When WCl5(ads) on clean Ta(110) (not dissociated, surface concentration 0.81E14 cm-2) is calculated with r2SCAN+rVV10 (remark: this method missed its lab check; at best metastable, as a reacted form is lower in r2SCAN+rVV10), the adsorbate binding energy Eb (more negative = stronger binding) is -7.94 eV.
When AlTi (space group #123) (L1₀, uniaxial strain perpendicular to (100), in-plane lattice clamped) is calculated with r2SCAN (remark: run without spin, though a magnetic state lies lower at the highest stress), the E_strain at tensile strain ε = 1.2% is 1.4 meV per atom, the E_strain at tensile strain ε = 3% is 8.4 meV per atom, the E_strain at tensile strain ε = 6% is 32.4 meV per atom, the E_strain at tensile strain ε = 9% is 69.9 meV per atom, the E_strain at tensile strain ε = 12% is 119.0 meV per atom and the E_strain at tensile strain ε = 15% is 177.3 meV per atom.
When Va_N-Mn_Ga in GaN (total magnetization (μB): 3 for q = +2, 4 for q = +1) is calculated with r2SCAN (remark: such values missed their lab check), the Franck–Condon shift dFC in charge state +2, from the geometry of charge state +1 is 0.57 eV, the Huang–Rhys factor on the q = +2 potential energy surface, starting from the q = +1 structure is 24, the ħω_eff, charge state q = +2, along the +2/+1 configuration coordinate is 19 meV, the Franck–Condon shift dFC in charge state +1, from the geometry of charge state +2 is 0.78 eV, the Huang–Rhys factor on the q = +1 potential energy surface, starting from the q = +2 structure is 29 and the ħω_eff, charge state q = +1, along the +2/+1 configuration coordinate is 23 meV.
When a 4-layer stack of WSi2N4 in AbBcBbA CaAbAaC AbBcBbA BcCaCcB stacking (sites lettered from the bottom, anions in capitals) is calculated with optB86b-vdW (remark: not checked against measurements; this method probably binds layers somewhat too strongly), the interlayer E_bind (per interface) is 27.57 meV/Å^2.
When an S atom (bonded to 3 W at 2.37 to 2.38 Å; 3.2 Å from the defect's centre; 1.4 Å into the monolayer WS2 from the other interface) at an S vacancy (charge -1; spin moment 1 μB; 1.5 Å into the monolayer WS2 from the interface) in a stack of amorphous HfO2 on monolayer WS2 is calculated with PBEsol ΔSCF on HSE06+D3(BJ) geometries (remark: atoms' shifts narrowly missed their lab check; one small model of the interface), the initial-state part of the S 2p shift (relative to the mean line inside the monolayer WS2 without the defect) is -0.62 eV and the final-state (screening) part of the S 2p shift (relative to the mean line inside the monolayer WS2 without the defect) is 0.07 eV.
We ran HSE06 on r2SCAN geometries on a Ga atom (bonded to 4 O; 3.65 Å from the defect) at interstitial H (charge -1; as H on metal; nearest metals Zn at 1.6 Å, Zn at 1.8 Å, Zn at 3.1 Å, Zn at 3.2 Å and Ga at 3.3 Å) in amorphous Ga-Zn oxide (Ga:Zn = 1:5) (remark: such values missed their lab check; a learned potential made the glass; usually not the lowest form at this charge) and found that its ⁷¹Ga NMR quadrupolar coupling parameter C_Q is 11.7 MHz.
When OH⁻-induced Si-H bond rupture in the Si(GeH3)3-H cluster of SiGe, with N(CH3)4⁺, in water (associative mechanism, 3 additional explicit waters, preformed etchant complex at 1 mol/L) is calculated with LC-ωPBE-D3(BJ)/SMD//B3LYP-D4 (remark: this method missed its lab check), the G(reactant complex) − G(separated reactants) at 25 °C is 19.4 kJ mol⁻¹, the activation free energy from the separated reactants to the first transition state (Si–O bond formation) at 25 °C is 51.1 kJ mol⁻¹, the free energy of the adduct intermediate relative to the isolated reactants at 25 °C is 38.6 kJ mol⁻¹, the Gibbs free energy ΔG at 25 °C of the second transition state, in which the Si–H bond breaks and hydrogen is transferred, referenced to infinitely separated reactants is 81.0 kJ mol⁻¹ and the Gibbs free energy of the product complex relative to the separated reactants at 25 °C is -57.9 kJ mol⁻¹.
When wurtzite ZnO with Se on 4.17% of the anion sites (stress-free, Zn48O46Se2 cell, lowest unconstrained path found for polarization reversal in 48 formula units) is calculated with r2SCAN+rVV10 (remark: not checked against measurements), the activation barrier for ferroelectric switching is 64.2 meV per formula unit.
We ran r2SCAN+rVV10 on the point defect H_Te in CdTe and found that its net atomic charge of H from Bader analysis, defect charge state +1 is -0.40 e and its net atomic charge of H from Bader analysis, defect charge state -1 is -0.40 e.
When gaseous Zr(NHMe)(NMe2)3 (name: tris(dimethylamido)(methylamido)zirconium) is calculated with PBE0-D3(BJ)//ωB97X-D3(BJ) (remark: not checked against measurements; the ion is at best metastable), the adiabatic EA is -0.40 eV and the VDE of the anion is 0.40 eV.
We ran PBEsol on rescaled r2SCAN geometries on a free-standing (100) nanofilm (thickness 0.68 nm) of HfN (space group #225) (3-layer slab at 300 K, current in the [001] direction) (remark: not checked against measurements) and found that its ballistic conductance normalised to width is 7.66 G₀/nm, its Sharvin conductance per unit area is 0.882 ×10¹⁵ S/m², its per-area ballistic conductance ratio (G/A)/(G/A)_bulk is 0.818 and its CRTA conductivity divided by the bulk value at identical τ is 0.696.
We ran r2SCAN on an O atom (bonded to 3 Ga; 3.46 Å from the defect) at an O vacancy holding one H (charge +1; as H on metal; the missing O was bonded to 2 Ga and 1 Zn; nearest metals Ga at 1.7 Å, Ga at 2.2 Å, Zn at 2.7 Å, Ga at 2.9 Å and Ga at 3.5 Å) in amorphous phase of In-Ga-Zn-O with 1:4:1 cation stoichiometry (remark: such values missed their lab check; a learned potential made the glass) and found that its ¹⁷O C_Q is 6.07 MHz and its asymmetry parameter η of the electric field gradient tensor is 0.29.
When RuTiP (space group #189) is calculated with RPBE (remark: not checked against measurements; the lattice has imaginary phonons at 295 K in one or more functionals), the AFS (sum of spin-up and spin-down) is 20.8 Å⁻², the vF (Fermi-surface average) is 2.07 ×10⁵ m/s and the electronic density of states at the Fermi energy, N(EF) is 1.09 states/(eV atom).
When interstitial F next to interstitial F in InGaZnO4 (space group P2/m) (with its cations ordered, net spin 0 μB at charge 0 and 1 μB at charge -1, in a metastable form at charge 0) is calculated with DD-r2SCAN (remark: a lower electronic state was found; it has rearranged away from the named sites; one charge is never the lowest (negative U); one vibration describes it poorly; from an extrapolated curve; such values missed their lab check), the Huang–Rhys factor on the q = -1 potential energy surface, starting from the q = 0 structure is 130.
When an O atom (bonded to 3 Zn; 3.21 Å from the defect) at an O vacancy (charge 0; the missing O was bonded to 4 Zn; nearest metals Zn at 1.6 Å, Zn at 1.7 Å, Zn at 1.8 Å, Zn at 2.0 Å and Zn at 3.4 Å) in amorphous In-Zn oxide (In:Zn = 1:5) is calculated with r2SCAN (remark: not checked against measurements; a learned potential made the glass; with the core hole its sign may differ), the O 1s BE shift (initial state only) vs. mean O BE of the defect-free film is -0.37 eV and the initial-state O 1s core-level shift (CLS) from the same atom's binding energy in the pristine structure is 0.11 eV.
When the point defect Cr_Sn in rutile SnO2 (charge +2, spin 1, about C2v symmetry, nucleus: Cr with 6 O at 1.67 to 2.26 Å, part of the defect and with the most spin) is calculated with PBEsol on HSE06 geometries (remark: transition-metal guests' couplings missed their lab check; the orbital term is left out, and may be large), the ⁵³Cr isotropic HFCC a_iso is 12.6 MHz and the chromium-53 anisotropic hyperfine coupling T (A∥ = a_iso + 2T) is 12.5 MHz.
When gaseous WCl5(PMe3) (name: pentachloro(trimethylphosphine)tungsten) is calculated with binary-encounter-Bethe (BEB) theory on G0W0 levels//ωB97X-D3(BJ) (remark: not checked against measurements), the total electron impact ionisation cross-section at 10 eV is 0.183 Å², the total electron impact ionisation cross-section at 12 eV is 1.50 Å², the total electron impact ionisation cross-section at 15 eV is 6.00 Å², the total electron impact ionisation cross-section at 20 eV is 14.9 Å², the total electron impact ionisation cross-section at 30 eV is 26.5 Å² and the total electron impact ionisation cross-section at 50 eV is 35.1 Å².
When a Ga atom (neighbours O at 1.79, 1.85, 1.86 and 1.94 Å; nearest metal Zn at 3.01 Å) in amorphous Ga-Zn mixed oxide with a molar Ga-to-Zn ratio of 1:1 (quenched structure 6, no defects) is calculated with LAK ΔSCF on r2SCAN geometries (remark: not checked against measurements; a learned potential made the glass), the XPS chemical shift ΔEb of the Ga 2p level relative to its mean in the defect-free film is -0.05 eV.
When the reaction Al(C2H5)2* + F* + C2H6(g) → Al(C2H5)3* + HF(g) at a top Al atom (originally bonded to 5 F) on α-AlF3(11-20) (surface area of 1.39 nm² per cell) is calculated with rev-vdW-DF2//r2SCAN+rVV10 (remark: not checked against measurements; a state may be metastable), the reaction energy of the ligand's uptake is 2.58 eV.
When the reaction SiH2* → SiH* + H* on Co/Si-terminated CoSi2(110) is calculated with RPBE//rev-vdW-DF2 (remark: not checked against measurements), the energy change of the surface reaction, each species adsorbed on its own is -0.40 eV.
We ran PBE0-D3(BJ)//ωB97X-D3(BJ) on the SeH⁻ + NiPr2 channel of dissociative attachment to SeH(NiPr2) in the gas phase (remark: not checked against measurements) and found that its 0 K thermochemical limit for the reaction is -0.20 eV.
When Co_i-Ga_Si in Si (charge 0, spin 1, about C3v symmetry, nucleus: Si with 4 Si at 2.35 to 2.36 Å, 4.55 Å from the atom with the most spin, mean of 3 alike) is calculated with HSE06, the Voronoi atomic spin population ρ is 0.006 electrons, the integrated s spin density inside the atomic PAW sphere is 0.001 electrons and the p-projected spin magnetization within the atom's PAW sphere is 0.002 electrons.
We ran HSE06 on r2SCAN geometries on an O atom (bonded to 1 In, 2 Ga and 1 Zn; 3.92 Å from the defect) at an O vacancy with one H 6.0 Å away (charge -1; as H on metal; the missing O was bonded to 1 In and 2 Ga; the metals nearest to the vacant site are In at 2.0 Å, Zn at 2.3 Å, Ga at 2.5 Å, Ga at 3.0 Å and In at 3.1 Å) in amorphous In-Ga-Zn oxide (In:Ga:Zn = 2:3:1) (remark: such values missed their lab check; a learned potential made the glass; it may ionize in a larger cell; metals trap two of the electrons, and in HSE06 such forms are almost never as stable as charge +1) and found that its ¹⁷O C_Q is -3.14 MHz.
When N on Si's site near the interface of pseudomorphic Si0.75Ge0.25 on Si(001) (0.3 angstroms inside the Si0.75Ge0.25 from interface 1, at a site with 1 Ge and 3 Si bonds) is calculated with HSE06 (remark: one site in one model; this method missed its lab check), the vertical transition level relative to the valence band maximum of Si0.75Ge0.25, q = +1 → 0 is 0.21 eV, the lattice relaxation energy following the vertical +1 → 0 transition is 0.17 eV, the vertical transition level relative to the valence band maximum of Si0.75Ge0.25, q = 0 → +1 is -0.15 eV, the lattice relaxation energy following the vertical 0 → +1 transition is 0.19 eV and the mass-weighted structural difference between the equilibrium geometries in charge states +1 and 0 is 1.9 amu^½ Å.